| Crystal | Space group | Case | Theory | Remark | Result | experiment |
|---|---|---|---|---|---|---|
| ordered AlAs0.75Sb0.25 | #25 | - | PBEsol0 | - | calculated band-gap energy 2.20 eV | - |
| vacancy-ordered double perovskite Rb2PdCl6 | #225 | - | HSE06 | - | calculated band-gap energy 2.32 eV | - |
| In2Ga2STe3 | P3m1 | Mg substituting for In (next to 1 In and 3 S), 12.5% Mg | LDA | doubtful | net spin magnetic moment per cell 0.256 μ_B; maximum local spin moment 0.010 μ_B | - |
| O1-NiO2 | P-3m1 | sheet, 1 layer | r2SCAN+rVV10 | - | electron affinity (EA) 6.92 eV | - |
| BiSbTe3 | Cm | sheet, 2 layers | PBE+D3(BJ) | - | electron affinity (EA) 4.36 eV | - |
| ordered Ga0.8Al0.2P(11-20) | #160 | 7.6 Å film | PET-OMat-S (machine-learned potential) | - | surface energy σ 0.77 J m⁻² | - |
| HfGeO4 | #88 | substitutional Sb impurity at the Ge site, 1 in 4 | PBEsol | - | a 4.932 Å; c lattice constant 10.46 Å; average of the 4 shortest interatomic distances from the doping site 2.006 Å; per-atom volume change ΔV/V_0 3.885 % | - |
| In(10-10) | #194 | 14.5 Å film | PBE | doubtful: it includes the strain energy of another functional's geometry | surface energy σ 0.29 J m⁻² | In (I4/mmm): mean surface energy 0.63 J/m² (generally measured just below melting point) |
| Y9ScIn2N12 | C2/m | - | PBE | doubtful | average electron effective mass 0.30 m_0 | - |
| Li2ScAg2(110) | #12 | 10.4 Å film | PET-OMAD-S (machine-learned potential) | - | surface energy σ 1.03 J m⁻² | - |
| W2MoCrN4 | #164 | neutral vacancy on the W sublattice, 32-atom cell, from the pure elements | PET-OMat-S (machine-learned potential) | - | E_form 0.45 eV | - |
| rock-salt AlAs | - | substitutional Cd impurity at the Al site, 1 in 16 | PBEsol | - | energy of substitution 0.72 eV | - |
| ZrTiSn2S8 | #12 | neutral vacancy on the Sn sublattice, 24-atom cell | HSE06 | - | calculated largest gap near E_F 1.193 eV; calculated occupied-unoccupied gap 1.193 eV | - |
| SnGeSb2Te5 | #8 | - | PBE | - | E_form -0.11 eV per atom | - |
| Hg2ZnS2Se(11-20) | #156 | 4.2 Å film | HSE06+D4 | - | calculated band-gap energy 2.41 eV | - |
| ordered In0.8Ga0.2As(100) | #44 | 8.6 Å film | PBE | - | electron affinity (EA) 4.08 eV | - |